{"compound": "strontium-doped ZrO2, monoclinic P21/c polymorph, 3.12% cation-site substitution, 1.56% of O sites vacant as compensation", "system": "no applied stress, one SQS realization with cell contents Zr31SrO63", "method": "DFT-r2SCAN", "remark": "not checked against measurements", "relative energy with respect to the ferroelectric Pca2_1 phase [meV per formula unit]": -38.0}
{"compound": "monoclinic HfO2 (P21/c) with 6.25% of its metal sites occupied by Si and 1.56% of its O sites empty, the vacancies being uncompensated", "system": "no applied stress, one SQS realization with cell contents Hf30Si2O63", "method": "HSE06 on r2SCAN+rVV10 geometries", "remark": "not checked against measurements", "relative energy with respect to the ferroelectric Pca2_1 phase [meV per formula unit]": -73.9}
{"compound": "antipolar orthorhombic (Pbca) HfO2 with Y on 12.5% of the cation sites and Ta on 12.5% of the cation sites", "system": "stress-free, one quasi-random Hf24Y4Ta4O64 cell", "method": "HSE06 on r2SCAN+rVV10 geometries", "remark": "not checked against measurements", "relative energy with respect to the ferroelectric Pca2_1 phase [meV per formula unit]": -9.5}
{"compound": "vacancy-compensated antipolar Pbca-ZrO2 (3.12 cation% Al, 3.12 cation% Sc, 1.56% of O sites vacant)", "system": "no applied stress, one SQS realization with cell contents Zr30AlScO63", "method": "DFT-r2SCAN", "remark": "not checked against measurements", "relative energy with respect to the ferroelectric Pca2_1 phase [meV per formula unit]": -4.7}
{"compound": "Ce-doped monoclinic Hf0.25Zr0.75O2 (P21/c) with 3.12% of cation sites substituted", "system": "no applied stress, one SQS realization with cell contents Zr24Hf7CeO64", "method": "r2SCAN+rVV10", "remark": "not checked against measurements", "relative energy with respect to the ferroelectric Pca2_1 phase [meV per formula unit]": -29.8}
{"compound": "lanthanum-doped HfO2, monoclinic P21/c polymorph, 6.25% cation-site substitution, 1.56% of O sites vacant as compensation", "system": "no applied stress, one SQS realization with cell contents Hf30La2O63", "method": "DFT (LDA)", "remark": "not checked against measurements", "relative energy with respect to the ferroelectric Pca2_1 phase [meV per formula unit]": -21.3}
{"compound": "tetragonal (P42/nmc) ZrO2 with Al on 3.12% of the cation sites and Ta on 3.12% of the cation sites", "system": "stress-free, one quasi-random Zr30AlTaO64 cell", "method": "r2SCAN+rVV10", "remark": "this method missed its lab check", "relative energy with respect to the ferroelectric Pca2_1 phase [meV per formula unit]": 11.9}
{"compound": "antipolar Pbca-Hf0.5Zr0.5O2 with 6.25% of the host cations replaced by lutetium and 1.56% of the oxygen sites left vacant to compensate", "system": "no applied stress, one SQS realization with cell contents Hf15Zr15Lu2O63", "method": "DFT (LDA)", "remark": "not checked against measurements", "relative energy with respect to the ferroelectric Pca2_1 phase [meV per formula unit]": -12.6}
{"compound": "co-substituted orthorhombic HfO2 (space group Pbcn, No. 60) with cation-site occupancies of 3.12% Gd and 3.12% Sc and 1.56% of the O sublattice unoccupied to balance the charge", "system": "no applied stress, one SQS realization with cell contents Hf30GdScO63", "method": "r2SCAN+rVV10", "remark": "not checked against measurements", "relative energy with respect to the ferroelectric Pca2_1 phase [meV per formula unit]": 81.3}
{"compound": "ZrO2:La,Ce (P21/c monoclinic), La on 12.5% and Ce on 6.25% of cation sites, compensating vacancies on 3.12% of O sites", "system": "no applied stress, one SQS realization with cell contents Zr26La4Ce2O62", "method": "HSE06 on r2SCAN+rVV10 geometries", "remark": "not checked against measurements; the polar phase is strongly distorted", "relative energy with respect to the ferroelectric Pca2_1 phase [meV per formula unit]": 16.6}
{"compound": "antipolar Pbca-HfO2 with 6.25% of the host cations replaced by boron and 1.56% of the oxygen sites left vacant to compensate", "system": "no applied stress, one SQS realization with cell contents Hf30B2O63", "method": "DFT-r2SCAN", "remark": "not checked against measurements", "relative energy with respect to the ferroelectric Pca2_1 phase [meV per formula unit]": 0.1}
{"compound": "tetragonal (P42/nmc) ZrO2 with Y on 12.5% of the cation sites and compensating vacancies on 3.12% of the O sites, with the dopants filling adjacent cation planes in turn, normal to the polar phase's a axis", "system": "σ = 0, Zr28Y4O62 supercell", "method": "DFT-r2SCAN", "remark": "the same calculation in r2SCAN+rVV10 missed its lab check; the polar phase is strongly distorted", "relative energy with respect to the ferroelectric Pca2_1 phase [meV per formula unit]": -34.7}
{"compound": "strontium-doped HfO2, monoclinic P21/c polymorph, 6.25% cation-site substitution, 3.12% of O sites vacant as compensation", "system": "no applied stress, one SQS realization with cell contents Hf30Sr2O62", "method": "DFT-r2SCAN", "remark": "not checked against measurements", "relative energy with respect to the ferroelectric Pca2_1 phase [meV per formula unit]": -22.9}
{"compound": "antipolar orthorhombic (Pbca) HfO2 with Ce on 6.25% of the cation sites, with the dopants filling adjacent cation planes in turn, normal to the polar phase's c axis", "system": "σ = 0, Hf30Ce2O64 supercell", "method": "HSE06 on r2SCAN+rVV10 geometries", "remark": "not checked against measurements", "relative energy with respect to the ferroelectric Pca2_1 phase [meV per formula unit]": -10.1}
{"compound": "calcium-doped HfO2, monoclinic P21/c polymorph, 3.12% cation-site substitution, 1.56% of O sites vacant as compensation", "system": "no applied stress, one SQS realization with cell contents Hf31CaO63", "method": "HSE06 on r2SCAN+rVV10 geometries", "remark": "not checked against measurements", "relative energy with respect to the ferroelectric Pca2_1 phase [meV per formula unit]": -64.5}
{"compound": "HfO2 in the monoclinic P21/c phase, Ta substituting on 3.12% of cation sites and N on 1.56% of anion sites", "system": "no applied stress, one SQS realization with cell contents Hf31TaO63N", "method": "r2SCAN+rVV10", "remark": "not checked against measurements", "relative energy with respect to the ferroelectric Pca2_1 phase [meV per formula unit]": -48.2}
{"compound": "monoclinic (P21/c) Hf0.5Zr0.5O2 with Sc on 3.12% of the cation sites and Ta on 3.12% of the cation sites", "system": "stress-free, one quasi-random Hf15Zr15ScTaO64 cell", "method": "DFT-PBEsol", "remark": "not checked against measurements", "relative energy with respect to the ferroelectric Pca2_1 phase [meV per formula unit]": -57.0}
{"compound": "Ga-Ta co-doped m-HfO2 (P21/c), 12.5 cat% Ga and 12.5 cat% Ta", "system": "no applied stress, one SQS realization with cell contents Hf24Ga4Ta4O64", "method": "DFT (LDA)", "remark": "not checked against measurements", "relative energy with respect to the ferroelectric Pca2_1 phase [meV per formula unit]": -53.2}
{"compound": "tetragonal (P42/nmc) HfO2 with La on 12.5% of the cation sites, Ce on 6.25% of the cation sites and compensating vacancies on 3.12% of the O sites", "system": "stress-free, one quasi-random Hf26La4Ce2O62 cell", "method": "HSE06 on r2SCAN+rVV10 geometries", "remark": "the same calculation in r2SCAN+rVV10 missed its lab check; the polar phase is strongly distorted; the tetragonal cell is distorted, and is tetragonal only on average", "relative energy with respect to the ferroelectric Pca2_1 phase [meV per formula unit]": -3.7}
{"compound": "aluminum-doped Hf0.5Zr0.5O2, monoclinic P21/c polymorph, 6.25% cation-site substitution, 1.56% of O sites vacant as compensation", "system": "no applied stress, one SQS realization with cell contents Hf15Zr15Al2O63", "method": "DFT-PBEsol", "remark": "not checked against measurements", "relative energy with respect to the ferroelectric Pca2_1 phase [meV per formula unit]": -50.6}
{"compound": "HfO2, antipolar o-phase (Pbca), V on 12.5% and compensating vacancies on 3.12% of cation sites", "system": "no applied stress, one SQS realization with cell contents Hf27V4O64", "method": "DFT-PBEsol", "remark": "not checked against measurements", "relative energy with respect to the ferroelectric Pca2_1 phase [meV per formula unit]": 30.7}
{"compound": "centrosymmetric orthorhombic (Pbcn) Hf0.5Zr0.5O2 with Ti dopants on 25% of the metal sites", "system": "no applied stress, one SQS realization with cell contents Hf12Zr12Ti8O64", "method": "r2SCAN+rVV10", "remark": "not checked against measurements", "relative energy with respect to the ferroelectric Pca2_1 phase [meV per formula unit]": 0.1}
{"compound": "t-phase ZrO2 (P42/nmc) with 18.8% Y (cation-site basis) and 4.69% compensating O vacancies (O-site basis)", "system": "no applied stress, one SQS realization with cell contents Zr26Y6O61", "method": "HSE06 on r2SCAN+rVV10 geometries", "remark": "the same calculation in r2SCAN+rVV10 missed its lab check; the polar phase is strongly distorted; a more distorted form of the stress-free polar phase is lower; nearer to cubic than to tetragonal", "relative energy with respect to the ferroelectric Pca2_1 phase [meV per formula unit]": -65.3}
{"compound": "antipolar orthorhombic (Pbca) HfO2 doped with 9.38 cat.% Ti", "system": "no applied stress, one SQS realization with cell contents Hf29Ti3O64", "method": "DFT-r2SCAN", "remark": "not checked against measurements", "relative energy with respect to the ferroelectric Pca2_1 phase [meV per formula unit]": -9.1}